{"formula": "Ti2WAl3", "sg": "P2/m", "xc": "r²SCAN", "DOS within ~0.4 eV of E_F [states/eV per atom]": 0.580, "maximum zone-centre phonon frequency ω_max of the modelled cell [cm⁻¹]": 363.1}